| crystal | theory | remark | result |
|---|---|---|---|
| La(111) on fluorite-structured CaF2(111) | r2SCAN+rVV10 with HSE06 band edges | - | barrier height ΦBn 2.01 eV |
| amorphous Ti0.8Nb0.2O2.1 on 4H-SiC | r2SCAN with hybrid band edges | a learned potential made the glass; this method failed a lab check: barrier for electrons | conduction-edge offset (Ti0.8Nb0.2O2.1 relative to 4H-SiC) -0.322 eV |
| Ga2AsP(001) contacted by Ni2Si | r2SCAN with HSE06 band edges | this method failed a lab check: a barrier's change between two contacts on one III–V crystal; this method failed a lab check: a barrier's change between two nitrides or other such compounds on Si or Ge | barrier height ΦBn 1.15 eV; barrier height ΦBp 0.653 eV |
| Pm-3m CuAu3(100)/P4_12_12 TeO2(100) interface | r2SCAN+rVV10 with HSE06 band edges | this method failed a lab check: a barrier's change between two metals on one substrate | barrier height ΦBn 1.84 eV; barrier height ΦBp 2.28 eV |
| Fm-3m TiN(100)/P4/nmm BaHBr(001) interface | r2SCAN+rVV10 with HSE06 band edges | this method failed a lab check: a barrier's change between two metals on one substrate | barrier height ΦBn 0.661 eV; barrier height ΦBp 3.42 eV |
| AlSb(001) contacted by W | r2SCAN with HSE06 band edges | this method failed a lab check: a barrier's change between two contacts on one III–V crystal; this method failed a lab check: a barrier's change between two nitrides or other such compounds on Si or Ge | barrier height ΦBn 0.891 eV; barrier height ΦBp 0.680 eV |
| P6_3/mmc Nb2AlC(0001)/P-31m SrSb2O6(11-20) interface | r2SCAN+rVV10 with HSE06 band edges | this method failed a lab check: a barrier's change between two metals on one substrate | barrier height ΦBn 0.857 eV; barrier height ΦBp 4.00 eV |
| Ga2AsSb(001) contacted by Cu | r2SCAN with HSE06 band edges | this method failed a lab check: a barrier's change between two contacts on one III–V crystal; this method failed a lab check: a barrier's change between two nitrides or other such compounds on Si or Ge | barrier height ΦBn 0.157 eV; barrier height ΦBp 0.254 eV |